Calculated properties

Calculations on LaEuPo2 [P4/mmm, #123] (sheared by +2.25% between the [001] and [100] axes) with PBEsol (remark: without LO-TO splitting) yield a highest-frequency Γ mode without LO–TO splitting of 132 1/cm.